With optB88-vdW, we obtain for ZrAuZn<sub>2</sub> (110) [Fm-3m, cubic] (9.0 Å slab) (remark: doubtful) a density of states within about 0.2 eV of the Fermi level of 0.468 states/eV per atom. With DFT-HSE06, we obtain for Nb4C2SiGe [P-6m2] a density of states within about 0.2 eV of the Fermi level of 0.290 states/eV per atom. With DFT-r2SCAN, we obtain for Ti4Ru [R-3m] a density of states within about 0.2 eV of the Fermi level of 0.882 states/eV per atom. Calculations on PtSi<sub>2</sub> (001) [Pnnm, orthorhombic] (12.5 Å slab) with HSE12+SOC yield a density of states within about 0.2 eV of the Fermi level of 0.307 states/eV per atom. With rev-vdW-DF2, we obtain for Ba<sub>2</sub>Pt<sub>6</sub>SiAs (11-20) [R-3m, rhombohedral] (13.4 Å slab) a density of states within about 0.2 eV of the Fermi level of 0.338 states/eV per atom. With vdW-DF3-opt2, we obtain for a (10-10)-oriented film of Ti<sub>2</sub>Sn (thickness ~8 Å, Pb replacing the outermost Sn atoms) a density of states within about 0.2 eV of the Fermi level of 1.206 states/eV per atom. With DFT (LDA), we obtain for TiAu<sub>2</sub>Al (110) [P4/mmm, tetragonal] (4.3 Å slab) (remark: doubtful) a density of states within about 0.2 eV of the Fermi level of 0.803 states/eV per atom and a spin polarisation near the Fermi level of 7.54 %. Calculations on CoMoP2 [P63/mmc] with DFT-PBEsol (remark: doubtful) yield a density of states within about 0.2 eV of the Fermi level of 0.460 states/eV per atom. Calculations on Ag5Cu2 [C2/m] with DFT (LDA) yield a density of states within about 0.2 eV of the Fermi level of 0.265 states/eV per atom. Calculations on Sn<sub>2</sub>Se<sub>3</sub> [R-3m, rhombohedral] with PBEsol+D3(BJ) yield a density of states within about 0.2 eV of the Fermi level of 0.355 states/eV per atom. With r2SCAN+SOC, we obtain for YRh<sub>2</sub>As<sub>2</sub> [P4/nmm, tetragonal] a density of states within about 0.2 eV of the Fermi level of 0.564 states/eV per atom. Calculations on ordered Nb<sub>2</sub>W<sub>0.5</sub>Mo<sub>2.5</sub> (110) [P4/mmm, tetragonal] (9.0 Å slab) with DFT-HSE06 (remark: doubtful) yield a density of states within about 0.2 eV of the Fermi level of 0.560 states/eV per atom. With DFT-HSE06, we obtain for the (100) surface of SrRuIrSi2 [I-4m2] (6.2 Å film) a density of states within about 0.2 eV of the Fermi level of 0.296 states/eV per atom. With r2SCAN+SOC, we obtain for TaNb<sub>2</sub>Mo<sub>3</sub> (001) [Pmma, orthorhombic] (9.6 Å slab) a density of states within about 0.2 eV of the Fermi level of 1.150 states/eV per atom. With r2SCAN+D3(BJ), we obtain for 1T-TaTe<sub>2</sub> [P-3m1, trigonal] a density of states within about 0.2 eV of the Fermi level of 0.577 states/eV per atom and a mean Fermi velocity of 5.175 10⁵ m/s. Calculations on MgRh<sub>3</sub>In<sub>2</sub> (010) [Cmmm, orthorhombic] (13.4 Å slab) with v2-sregTM yield a density of states within about 0.2 eV of the Fermi level of 0.440 states/eV per atom.